Simulation summary

formula	symmetry	theory	lowest zone-centre optic mode frequency (negative when imaginary) [cm^-1]	average high-frequency dielectric constant	zero-frequency electronic refractive index (directional average)
KLiO	Cmce, #64	r2SCAN	23.58	2.836	1.684